Computed values

[HSE] HfSnSeS3, 2D sheet (remark: doubtful: it includes the strain energy of another functional's geometry): mixing enthalpy ΔH_mix with respect to HfSnSe4 and HfSnS4 in the same 2D structure = 14.27 meV per atom
[HSE] HfSnSe2S2, sheet (remark: doubtful: it includes the strain energy of another functional's geometry): mixing enthalpy ΔH_mix with respect to HfSnSe4 and HfSnS4 in the same 2D structure = 3.870 meV per atom